First-principles data

According to HSE06@PBE, a (100) slab of tetragonal cesium bifluoride (12.2 Å slab) has a theoretical band gap of 8.42 eV.